MACE-MPA-0 (machine-learned potential) run on orthorhombic Hf3TiRu2 (Amm2, no. 38) finished: Hill shear modulus = 56.50 GPa, VRH-averaged elastic modulus E = 151.2 GPa, ω_max(Γ) of the simulation cell = 227.0 cm^-1, energy of mixing ΔE_mix (reference states: Hf2Ru and Ti2Ru, both in space group I4/mmm) = 26.25 meV/atom, ν (Hill average) = 0.338, polycrystalline longitudinal sound velocity = 4.353 km/s
PET-OMat-S (machine-learned potential) run on trigonal Ni6AuAg3Sn2 (P3m1, no. 156) finished: Hill shear modulus = 37.62 GPa, VRH-averaged elastic modulus E = 101.8 GPa, elastic modulus C11 = 167.1 GPa, elastic modulus C12 = 87.42 GPa, elastic modulus C13 = 84.51 GPa, elastic modulus C33 = 195.4 GPa
PET-OMAD-S (machine-learned potential) run on trigonal BaSrAg2Zn2 (P-3m1, no. 164) finished: Hill shear modulus = 17.31 GPa, VRH-averaged elastic modulus E = 45.12 GPa, elastic modulus C11 = 75.08 GPa, elastic modulus C12 = 42.04 GPa, elastic modulus C13 = 19.80 GPa, elastic modulus C33 = 48.63 GPa
MACE-MPA-0 (machine-learned potential) run on triclinic Cd2Zn3Hg3S6Se2 (P1, no. 1) finished: Hill shear modulus = 17.96 GPa, VRH-averaged elastic modulus E = 48.27 GPa, ω_max(Γ) of the simulation cell = 280.7 cm^-1, energy of mixing ΔE_mix (reference states: CdZn3S3Se and CdHg3S3Se, both in space group Cm) = 4.428 meV/atom, ν (Hill average) = 0.344, polycrystalline longitudinal sound velocity = 3.639 km/s
PBEsol+D3 run on CsZnCdBO3Cl2 (R3) finished: Hill shear modulus = 9.00 GPa, VRH-averaged elastic modulus E = 24.60 GPa, ω_max(Γ) of the simulation cell = 1254 cm^-1, energy of mixing ΔE_mix (reference states: CsZn2BO3Cl2 and CsCd2BO3Cl2, both in space group R32) = -0.790 meV/atom, ν (Hill average) = 0.367, polycrystalline longitudinal sound velocity = 3.528 km/s
MEAM (force field) run on tetragonal Mn2FeCo (I-4m2, no. 119) finished: Hill shear modulus = 52.96 GPa, VRH-averaged elastic modulus E = 143.8 GPa, elastic modulus C11 = 207.2 GPa, elastic modulus C12 = 146.5 GPa, elastic modulus C13 = 147.1 GPa, elastic modulus C33 = 217.5 GPa
MACE-MPA-0 (machine-learned potential) run on monoclinic La2PtGa (P21/m, no. 11) finished: Hill shear modulus = 13.13 GPa, VRH-averaged elastic modulus E = 36.55 GPa, ν (Hill average) = 0.392, polycrystalline longitudinal sound velocity = 2.954 km/s, aggregate shear-wave velocity V_S = 1.244 km/s, θ_D from elastic constants = 140.4 K
PBEsol run on rhombohedral CaBiO3 (R-3, no. 148) finished: Hill shear modulus = 53.79 GPa, VRH-averaged elastic modulus E = 139.0 GPa, elastic modulus C11 = 208.4 GPa, elastic modulus C12 = 96.23 GPa, elastic modulus C13 = 70.85 GPa, elastic modulus C33 = 139.5 GPa
PET-OMat-S (machine-learned potential) run on MoCrAs3P (Cm) finished: Hill shear modulus = 84.69 GPa, VRH-averaged elastic modulus E = 207.2 GPa, ω_max(Γ) of the simulation cell = 365.1 cm^-1, energy of mixing ΔE_mix (reference states: MoCrAs4 and MoCrP4, both in space group Cm) = -4.692 meV/atom, ν (Hill average) = 0.223, polycrystalline longitudinal sound velocity = 5.754 km/s
PET-OMat-S (machine-learned potential) run on Mn2CoAl2B2 (Cmmm) finished: Hill shear modulus = 127.1 GPa, VRH-averaged elastic modulus E = 314.3 GPa, ν (Hill average) = 0.236, polycrystalline longitudinal sound velocity = 7.884 km/s, aggregate shear-wave velocity V_S = 4.635 km/s, θ_D from elastic constants = 714.8 K
PET-OMAD-S (machine-learned potential) run on tetragonal NbGa (I41/amd, no. 141) finished: Hill shear modulus = 77.38 GPa, VRH-averaged elastic modulus E = 199.1 GPa, elastic modulus C11 = 234.1 GPa, elastic modulus C12 = 131.9 GPa, elastic modulus C13 = 93.36 GPa, elastic modulus C33 = 293.9 GPa
PET-OMAD-S (machine-learned potential) run on orthorhombic CsPbIBr2 (Cmc21, no. 36) finished: Hill shear modulus = 5.31 GPa, VRH-averaged elastic modulus E = 14.24 GPa, ω_max(Γ) of the simulation cell = 136.0 cm^-1, energy of mixing ΔE_mix (reference states: CsPbI3 and CsPbBr3, both in space group Cmcm) = 3.104 meV/atom, ν (Hill average) = 0.340, polycrystalline longitudinal sound velocity = 2.045 km/s
HSE12 run on Y2S2Te (Immm) finished: Hill shear modulus = 24.43 GPa, VRH-averaged elastic modulus E = 63.25 GPa, ν (Hill average) = 0.294, polycrystalline longitudinal sound velocity = 4.539 km/s, aggregate shear-wave velocity V_S = 2.450 km/s, θ_D from elastic constants = 261.6 K
SevenNet-0 (machine-learned potential) run on Sc3Pd2 (P4/mmm) finished: Hill shear modulus = 13.93 GPa, VRH-averaged elastic modulus E = 39.58 GPa, elastic modulus C11 = 98.74 GPa, elastic modulus C12 = 75.56 GPa, elastic modulus C13 = 78.25 GPa, elastic modulus C33 = 89.22 GPa
PET-MAD-S 1.6 (machine-learned potential) run on tetragonal Y2RuF2 (I4/mmm, no. 139) finished: Hill shear modulus = 49.00 GPa, VRH-averaged elastic modulus E = 128.9 GPa, elastic modulus C11 = 208.9 GPa, elastic modulus C12 = 60.34 GPa, elastic modulus C13 = 69.31 GPa, elastic modulus C33 = 235.9 GPa
PET-OMAD-S (machine-learned potential) run on tetragonal In2PAs (P4/mmm, no. 123) finished: Hill shear modulus = 31.52 GPa, VRH-averaged elastic modulus E = 82.06 GPa, elastic modulus C11 = 109.2 GPa, elastic modulus C12 = 72.84 GPa, elastic modulus C13 = 25.10 GPa, elastic modulus C33 = 156.7 GPa
PET-OMAD-S+D3(BJ) (machine-learned potential) run on trigonal AsSeCl (P3m1, no. 156) finished: Hill shear modulus = 19.82 GPa, VRH-averaged elastic modulus E = 50.21 GPa, elastic modulus C11 = 83.12 GPa, elastic modulus C12 = 25.54 GPa, elastic modulus C13 = 18.67 GPa, elastic modulus C33 = 45.87 GPa
PET-MAD-S 1.6 (machine-learned potential) run on orthorhombic Pt3In2Sb (Cmcm, no. 63) finished: Hill shear modulus = 42.15 GPa, VRH-averaged elastic modulus E = 113.6 GPa, ν (Hill average) = 0.347, polycrystalline longitudinal sound velocity = 3.763 km/s, aggregate shear-wave velocity V_S = 1.820 km/s, θ_D from elastic constants = 223.0 K
PET-OMAD-S (machine-learned potential) run on wurtz-stannite Ag2CdSnS4 finished: Hill shear modulus = 15.47 GPa, VRH-averaged elastic modulus E = 42.63 GPa, ω_max(Γ) of the simulation cell = 338.4 cm^-1, ν (Hill average) = 0.378, polycrystalline longitudinal sound velocity = 3.962 km/s, aggregate shear-wave velocity V_S = 1.755 km/s
PET-MAD-S 1.6+D3(BJ) (machine-learned potential) run on rhombohedral RaSnF6 (R-3, no. 148) finished: Hill shear modulus = 22.01 GPa, VRH-averaged elastic modulus E = 56.97 GPa, elastic modulus C11 = 87.72 GPa, elastic modulus C12 = 26.73 GPa, elastic modulus C13 = 19.22 GPa, elastic modulus C33 = 110.1 GPa
PET-OMat-S (machine-learned potential) run on hexagonal NaBa3P (P63/mmc, no. 194) finished: Hill shear modulus = 3.82 GPa, VRH-averaged elastic modulus E = 10.18 GPa, elastic modulus C11 = 17.80 GPa, elastic modulus C12 = 7.12 GPa, elastic modulus C13 = 3.16 GPa, elastic modulus C33 = 29.51 GPa
Stillinger-Weber (force field) run on triclinic Zn3CdHg2S6 (P1, no. 1) finished: Hill shear modulus = 25.13 GPa, VRH-averaged elastic modulus E = 67.38 GPa, ω_max(Γ) of the simulation cell = 449.6 cm^-1, energy of mixing ΔE_mix (reference states: Cd2HgS3 and Zn2HgS3, both in space group Cmc21) = 4.681 meV/atom, ν (Hill average) = 0.341, polycrystalline longitudinal sound velocity = 4.309 km/s
PET-MAD-S 1.6+D3(BJ) (machine-learned potential) run on tetragonal Ca4CuAg3Te4F4 (I-42m, no. 121) finished: Hill shear modulus = 21.89 GPa, VRH-averaged elastic modulus E = 58.62 GPa, ω_max(Γ) of the simulation cell = 299.4 cm^-1, energy of mixing ΔE_mix (reference states: CaCuTeF and CaAgTeF, both in space group P4/nmm) = 14.52 meV/atom, ν (Hill average) = 0.339, polycrystalline longitudinal sound velocity = 3.915 km/s
SevenNet-l3i5 (machine-learned potential) run on monoclinic MgZn3SeSTe2 (C2, no. 5) finished: Hill shear modulus = 19.58 GPa, VRH-averaged elastic modulus E = 51.91 GPa, ω_max(Γ) of the simulation cell = 310.1 cm^-1, energy of mixing ΔE_mix (reference states: MgZn3Se2Te2 and MgZn3S2Te2, both in space group Pmm2) = 0.634 meV/atom, ν (Hill average) = 0.326, polycrystalline longitudinal sound velocity = 4.061 km/s